At the DFT (r2SCAN) level, Lu4SbSe3 (I4/mmm) shows a DOS within ~0.2 eV of E_F of 0.423 states/eV per atom, an isotropic shear modulus μ (Hill approximation) of 39.95 GPa, a Hill-averaged Young's modulus of 103.4 GPa, an elastic stiffness constant C11 of 204.0 GPa, an elastic stiffness constant C12 of 23.06 GPa and an elastic stiffness constant C13 of 23.20 GPa.

At the SCAN level, SnFe2Zr (Fm-3m) (on the lattice of ZrRu2Sn) shows a DOS within ~0.2 eV of E_F of 1.327 states/eV per atom, a Fermi-surface average of v_F of 1.607 10⁵ m/s, an electron spin polarization in an energy window around E_F of -82.68 % and a largest local magnetic moment (spin contribution) of 2.628 μB.